Calculated properties

At the PBEsol level, the band of the antisymmetric C-H stretch of CH2 bonded to two C (one mode per cell) at the reacting site before the step O-H* + O-Ru(EtCp)* → (O)2Ru* + EtCpH (earlier: Ru(EtCp)(dmpd) binds at O-H and loses dmpd as Hdmpd; dmpd = 2,4-dimethylpentadienyl) on amorphous SiO2 with 4.1 OH per nm² (1.5 nm² cell) (remark: not checked against measurements; one small patch, and a learned potential made the glass; rough, from few k-points) shows a total in-plane IR intensity per cell (both components added) of 1.9 km/mol.

At the DD-PBE0 on HSE06 geometries level, Mo_{i} in 4H-silicon carbide (space group #186) (4H polytype, charge +1, spin 1/2, about C3v symmetry, nucleus: Si with 4 C at 1.78 to 2.06 Å and 1 Mo at 2.19 Å, 2.19 Å from the atom with the most spin, mean of 3 alike) shows a spin-up minus spin-down electron count in the atom's Voronoi cell of 0.017 electrons.

At the PBEsol ΔSCF on r2SCAN+rVV10 geometries level, an F atom (in F5W; bonded to W, and to Hf of the surface; F-W 1.98 Å, F-surface Hf 2.17 Å) of the adsorbed product of the step WF6 → WF5* + F* on clean m-HfO2(-111) (coverage 0.76 per nm²) (remark: not checked against measurements; the product may have lower forms) shows a F 1s binding energy shift relative to F bonded to W in gas-phase WF6 of -2.31 eV.

According to r2SCAN+rVV10, the etch step (*Si)2Si(OH)2 + H2O(g) + H2O(g) → (*Si)Si(OH)3 + *SiH + H2O(g) (H2O breaking the Si-Si back bond, with a second H2O as the proton's relay; once the site has reacted with 1 H2O) on H/Si0.5Ge0.5(100)-(2×1) at a coverage of one H on each dimer atom (at the Si that starts bonded to O at 1.64, O at 1.65, Si at 2.36 and Si at 2.36 Å, whose 2.36 Å bond breaks, 1.22 nm² cell) (remark: one random arrangement of the alloy) has a zero-point contribution to the activation barrier measured from the adsorbed reactant of -0.03 eV, a zero-point energy correction to the TS energy with respect to the isolated reactants of 0.18 eV, a ΔE_ZPE (coadsorption of both molecules, before reaction) of 0.21 eV and a zero-point vibrational energy (ZPVE) correction to the reaction energy, with reactants and products at infinite separation of 0.03 eV.

According to r2SCAN+rVV10, one H atom on free-standing monolayer h-BN with a four-atom hole (one N and its three neighbours) whose 6 rim atoms each carry one H (where it lands) has a guest–midplane distance of 1.94 Å, an atoms-in-molecules (Bader) charge of the hydrogen atom of -0.01 e, a local magnetic moment of H (PAW sphere) of 0.37 Bohr magnetons, a shortest distance from the guest H to the sheet's H of 2.15 Å, a minimum H(guest)–B(sheet) distance of 2.76 Å and a minimum H(guest)–N(sheet) distance of 2.77 Å.

According to LAK on r2SCAN geometries, an O atom (bonded to 3 In and 1 Zn; 3.56 Å from the defect) at an O vacancy (charge 0; the missing O was bonded to 3 In and 1 Zn; nearest metals In at 1.9 Å, Zn at 2.3 Å, In at 2.4 Å, In at 2.5 Å and Zn at 2.8 Å) in amorphous In-Ga-Zn oxide (In:Ga:Zn = 2:1:3) (remark: such values missed their lab check; a learned potential made the glass; it may ionize in a larger cell) has a NQCC C_Q for ¹⁷O of 2.26 MHz.

At the PBEsol ΔSCF on r2SCAN+rVV10 geometries level, a C atom (in C5HF6O2, which has no bond to the surface; bonded to 3 F and C; one of 2 alike) of reacted hexafluoroacetylacetone (enol) (split into C5HF6O2 (with no bond to the surface) and H (on N)) on amorphous Si3N4 with 4.3 NH2 and 4.3 NH per nm² (coverage 0.86 per nm²) (remark: not checked against measurements; one small patch, and a learned potential made the glass; the surface is metastable, as it has a lower form; other products may be lower) shows a core-level C 1s binding-energy shift relative to C bonded to 3 F and C in gaseous Hhfac, a mean over 2 such atoms of -2.83 eV.

According to PBEsol on HSE06 geometries, a nearest-neighbor C_{B}–N_{B} pair in hexagonal boron nitride (at the measured lattice, charge 0, spin 1/2, about C1 symmetry) has a net unpaired spin on all boron atoms combined of 0.17 electrons, a net unpaired spin on all carbon atoms combined of 0.04 electrons and a net unpaired spin on all nitrogen atoms combined of 0.79 electrons.